Fe2Au3Ge (P63/mmc), on the lattice of Fe2Cu3Ge | DFT (PBEsol) | density of electronic states g(E) within roughly 0.4 eV on either side of the Fermi level 0.650 states/eV per atom | electron spin polarization in an energy window around EF -53.46 % | largest on-site spin moment 2.440 μB
Na2LiFeH6 (Fm-3m) | LDA (VWN) (remark: doubtful: the run may have ended in a false, metastable or unconverged electronic or spin state) | density of electronic states g(E) within roughly 0.2 eV on either side of the Fermi level 1.315 states/eV per atom | largest on-site spin moment 0.000 μB
CaGeSeO6 (P312) | SevenNet-l3i5 (machine-learned potential) | bulk modulus K 109 GPa
Cd3HgTe4 (Fmm2), +0.75% uniaxial strain along [110] | hybrid DFT (HSE06) | longest Cd–X distance (X = first-shell neighbor) 2.846 Å
Y2Pt3Pd3 (Pmmm), on the lattice of Sc2Pt3Pd3 | DFT (r2SCAN) | density of electronic states g(E) within roughly 0.2 eV on either side of the Fermi level 0.616 states/eV per atom
Zn2InBi2 (I4/mmm, No. 139) | hybrid DFT (HSE06) | cell volume per atom 27 Å³ per atom
Sr2SnO4 (P4_2/ncm, No. 138) | rigid-ion Morse (force field) (remark: doubtful) | cell volume per atom 15 Å³ per atom
Sn2Cd2S3Se (Pmm2, No. 25) | DFT (PBEsol) | effective mass of electrons 0.46 m0
As2S2Se (R-3m, No. 166) | DFT (r2SCAN) | effective mass of electrons 0.20 m0
Hf4TiSSe9 (P3m1, No. 156) | r2SCAN+rVV10 | E_f -1.5 eV per atom
HgGeO3 (R-3c, No. 167) | TM | calculated lowest direct bandgap 0.173 eV
Mn2FePb3 (Cmmm) | DFT (PBEsol) | E_f 0.3 eV per atom
Sr2MoCdO6 (Fm-3m) | DFT (PBEsol) (remark: doubtful) | mh* (harmonic average over directions) 0.619 m0
Ti6IrCo (I4/mmm, No. 139) | PBEsol+DMFT | largest persistent d-electron local moment in the paramagnet 0.510 μB | maximum instantaneous local moment of a d shell 1.673 μB | quasiparticle mass renormalization 1.354
Y3Ag4Al2 (C2/m, No. 12) | DFT (PBEsol) | density of electronic states g(E) within roughly 0.2 eV on either side of the Fermi level 0.649 states/eV per atom
AgInS2O8 (C2/m, No. 12) | DFT (r2SCAN) | median energy of optical transitions 11.70 eV
Sc2Ti6N (Fm-3m, No. 225), uniaxial [001] strain of +3%, laterally clamped | DFT (r2SCAN) | calculated E_gap 0.0 eV
TaAu5 (Cmmm, No. 65) | SCAN+rVV10 | cell volume per atom 17 Å³ per atom
VTeSe (P-3m1), on the lattice of SnTeSe | hybrid DFT (HSE06) | magnetization M 0.5 μB per atom
EuAgTeF (P4/nmm) | DFT (PBEsol) | magnetization M 1.8 μB per atom
ScTi2Cr3 (P4/mmm, No. 123), +1.2% isotropic strain within the (001) plane | DFT (r2SCAN) (remark: doubtful) | magnetization M 0.1 μB per atom
MoS2 (R-3m) | optB88-vdW (remark: doubtful: it includes the strain energy of another functional's geometry) | E_f -0.8 eV per atom [experiment: MoS2 (2H, P63/mmc): formation enthalpy -276.14 kJ/mol (298 K)]
AgCu7 (Fm-3m, No. 225) | MACE-MPA-0 (machine-learned potential) | E_f 0.1 eV per atom
Mg2HfAsO6 (R3) | DFT (r2SCAN) | cell volume per atom 11 Å³ per atom